First-principles data

## MgCu8Y3O16 in P1, element: Mg
harmonic phonons (r²SCAN+U, with PBEsol+U's Born charges) results
softest zone-centre optic mode frequency (r²SCAN+U, negative when imaginary): 101 cm-1
r2SCAN+U wavenumber of the highest optical mode at Γ excluding the non-analytical term: 671 cm-1
r2SCAN+U frequency of the lowest cell-doubling zone-boundary phonon (imaginary modes listed as negative): 51 cm-1
largest imaginary phonon frequency (r2SCAN+U, reported as negative, 0 if none): 0 cm-1
highest r2SCAN+U phonon frequency: 676 cm-1
r²SCAN+U mean phonon frequency ⟨ω⟩: 358 cm-1

## VO5As in C2
r²SCAN+U, harmonic results
softest zone-centre optic mode frequency (r²SCAN+U, negative when imaginary): 90 cm-1
r2SCAN+U wavenumber of the highest optical mode at Γ excluding the non-analytical term: 1040 cm-1
r2SCAN+U frequency of the lowest cell-doubling zone-boundary phonon (imaginary modes listed as negative): 44 cm-1
largest imaginary phonon frequency (r2SCAN+U, reported as negative, 0 if none): 0 cm-1
highest r2SCAN+U phonon frequency: 1089 cm-1
r²SCAN+U mean phonon frequency ⟨ω⟩: 432 cm-1

## ULi3F6 in C2/m
harmonic phonons (r²SCAN+U, with PBEsol+U's Born charges) results
softest zone-centre optic mode frequency (r²SCAN+U, negative when imaginary): 53 cm-1
r²SCAN+U mean phonon frequency ⟨ω⟩: 293 cm-1
zero-point energy (r2SCAN+U): 54.5 meV per atom
highest r2SCAN+U phonon frequency: 643 cm-1